Simulation summary

Formula; System; Theory; Remark; Result
InGaZnO₄ in a low-density amorphous state at 5.24 g/cm³; "O atom (bonded to 1 In and 2 Ga; 2.90 Å from the defect) at an O vacancy holding two H (charge 0; as two H on metals; the missing O was bonded to 2 Ga and 2 Zn; nearest metals Ga at 1.8 Å, Zn at 2.1 Å, Ga at 2.7 Å, Zn at 2.7 Å and Zn at 3.6 Å)"; HSE06 on r2SCAN geometries; "such values missed their lab check; a learned potential made the glass; includes a lasting rearrangement of the glass"; ¹⁷O quadrupolar coupling constant C_Q 4.67 MHz
amorphous In-Ga-Zn oxide (In:Ga:Zn = 2:1:1); "O atom (bonded to 1 In, 1 Ga and 1 Zn; 2.93 Å from the defect) at interstitial H (charge -1; as H on metal; nearest metals In at 1.9 Å, In at 1.9 Å, In at 2.9 Å, Zn at 3.3 Å and Ga at 3.4 Å)"; HSE06 on r2SCAN geometries; "such values missed their lab check; a learned potential made the glass; usually not the lowest form at this charge"; ¹⁷O quadrupolar coupling constant C_Q 5.09 MHz
a-In–Ga–Zn–O with cation ratio In:Ga:Zn = 1:1:2; "O atom (bonded to 1 In, 1 Ga and 1 Zn; 3.87 Å from the defect) at an O vacancy (charge 0; the missing O was bonded to 2 Ga and 1 Zn; nearest metals Ga at 1.6 Å, Ga at 1.6 Å, Zn at 2.4 Å, Zn at 3.2 Å and Zn at 3.6 Å)"; LAK on r2SCAN geometries; "such values missed their lab check; a learned potential made the glass"; ¹⁷O quadrupolar coupling constant C_Q 3.34 MHz
amorphous In-Ga-O with In:Ga = 1:5; O atom (bonded to 3 Ga at 1.84 to 1.96 Å), defect-free, quenched sample 2; r2SCAN; "such values missed their lab check; a learned potential made the glass"; "¹⁷O quadrupolar coupling constant C_Q 6.14 MHz; EFG asymmetry parameter η 0.52"
a-In–Ga–Zn–O with cation ratio In:Ga:Zn = 3:1:1; "O atom (neighbours Ga at 1.87 Å (which has 4 O), Ga at 1.91 Å (4 O), In at 2.22 Å (6 O), In at 2.46 Å (6 O); 2.22 Å from the defect) at an O vacancy (charge +2; the missing O was bonded to 1 In and 2 Ga; nearest metals Ga at 2.0 Å, In at 2.1 Å, Ga at 2.3 Å, Zn at 2.7 Å and In at 3.4 Å)"; LAK on r2SCAN geometries; "such values missed their lab check; a learned potential made the glass"; "¹⁷O quadrupolar coupling constant C_Q 2.49 MHz; EFG asymmetry parameter η 0.56"
amorphous Ga-Zn-O with Ga:Zn = 1:2; "O atom (bonded to 2 Ga and 1 Zn; 2.68 Å from the defect) at an O vacancy holding one H (charge +1; as H on metal; the missing O was bonded to 1 Ga and 3 Zn; nearest metals Ga at 1.8 Å, Zn at 1.9 Å, Zn at 2.4 Å, Zn at 3.0 Å and Zn at 3.2 Å)"; HSE06 on r2SCAN geometries; "such values missed their lab check; a learned potential made the glass; the sign means little, as η is near 1"; ¹⁷O quadrupolar coupling constant C_Q -4.59 MHz
a-In–Ga–Zn–O with cation ratio In:Ga:Zn = 4:1:1; "O atom (bonded to 1 In and 2 Ga; 3.12 Å from the defect) at interstitial H (charge -1; as H on metal; nearest metals In at 1.8 Å, Zn at 2.1 Å, In at 2.6 Å, Zn at 2.8 Å and In at 3.0 Å)"; LAK on r2SCAN geometries; "such values missed their lab check; a learned potential made the glass; usually not the lowest form at this charge"; ¹⁷O quadrupolar coupling constant C_Q 4.65 MHz
a-In–Ga–Zn–O with cation ratio In:Ga:Zn = 10:1:1; "O atom (bonded to 4 In; 3.05 Å from the defect) at an O vacancy (charge +2; the missing O was bonded to 3 In; nearest metals In at 2.3 Å, In at 2.5 Å, In at 3.0 Å, In at 3.2 Å and In at 3.5 Å)"; HSE06 on r2SCAN geometries; "such values missed their lab check; a learned potential made the glass"; ¹⁷O quadrupolar coupling constant C_Q -1.40 MHz
a-In–Ga–Zn–O with cation ratio In:Ga:Zn = 3:1:2; O atom (bonded to 2 In and 2 Zn at 2.02 to 2.23 Å), defect-free, quenched sample 2; LAK on r2SCAN geometries; "such values missed their lab check; a learned potential made the glass"; ¹⁷O quadrupolar coupling constant C_Q 3.75 MHz
a-In–Ga–Zn–O with cation ratio In:Ga:Zn = 4:2:3; O atom (bonded to 1 In and 2 Ga at 1.85 to 2.08 Å), defect-free, quenched sample 1; r2SCAN with semicore states; "such values missed their lab check; a learned potential made the glass"; ¹⁷O quadrupolar coupling constant C_Q 5.63 MHz
amorphous In-Zn oxide (In:Zn = 1:1); "O atom (bonded to 2 In and 2 Zn; 3.21 Å from the defect) at an O vacancy holding one H (charge -1; as H on metal; the missing O was bonded to 3 In and 1 Zn; nearest metals In at 1.7 Å, In at 2.3 Å, In at 2.5 Å, In at 2.5 Å and Zn at 3.5 Å)"; HSE06 on r2SCAN geometries; "such values missed their lab check; a learned potential made the glass; it may ionize in a larger cell; metals trap two of the electrons, and in HSE06 such forms are almost never as stable as charge +1; the sign means little, as η is near 1"; ¹⁷O quadrupolar coupling constant C_Q 1.41 MHz
amorphous In-Ga-Zn oxide (In:Ga:Zn = 2:2:1); O atom (bonded to 1 In, 1 Ga and 1 Zn at 1.88 to 2.04 Å), defect-free, quenched sample 6; HSE06 on r2SCAN geometries; "such values missed their lab check; a learned potential made the glass"; ¹⁷O quadrupolar coupling constant C_Q 5.31 MHz